{"formula": "Hf/AlN(11 ML)/GaN at +0% strain with In in channel plane 3", "xc": "PBE", "remark": "planes in order from the GaN", "sheet carrier density ns [10¹²/cm²]": 36.8, "buckling height of the least buckled nitride plane [angstrom]": 0.57, "depth of the two-dimensional electron system (2DES) [angstrom]": 5.71, "subband spacing [eV]": 0.990}
{"formula": "TiN-gated GaN with a 9-monolayer nitride barrier (layer sequence 7×Al, 2×Ga) and In in channel monolayer 2 at strain ε = −2.4%", "xc": "PBE", "remark": "planes in order from the GaN", "sheet carrier density ns [10¹²/cm²]": 17.0, "average barrier height [eV]": 1.84, "buckling height of the least buckled nitride plane [angstrom]": 0.61, "depth of the two-dimensional electron system (2DES) [angstrom]": 3.81, "subband spacing [eV]": 1.04}
{"formula": "TaC/AlN/GaN heterostructure under −2.4% strain with an 11-monolayer barrier and In in channel monolayer 3", "xc": "PBE", "remark": "planes in order from the GaN", "sheet carrier density ns [10¹²/cm²]": 19.9, "average barrier height [eV]": 2.14, "buckling height of the least buckled nitride plane [angstrom]": 0.61, "depth of the two-dimensional electron system (2DES) [angstrom]": 5.98, "subband spacing [eV]": 1.16}
{"formula": "TiC on ten monolayers of aluminum nitride on GaN strained by −2.4%, with indium in plane 2 of the channel", "xc": "LDA", "remark": "planes in order from the GaN", "sheet carrier density ns [10¹²/cm²]": 6.69, "average barrier height [eV]": 2.52, "buckling height of the least buckled nitride plane [angstrom]": 0.59, "depth of the two-dimensional electron system (2DES) [angstrom]": 3.53, "subband spacing [eV]": 1.06}
{"formula": "NbC on nitride planes Al·Al·Al·Al·Al·Al·Al·Al·Al·Al·Al·Ga·Ga on GaN at +0.5% strain, In in channel plane 5", "xc": "PBE", "remark": "planes in order from the GaN", "sheet carrier density ns [10¹²/cm²]": 18.3, "buckling height of the least buckled nitride plane [angstrom]": 0.57, "depth of the two-dimensional electron system (2DES) [angstrom]": 9.92, "subband spacing [eV]": 0.863}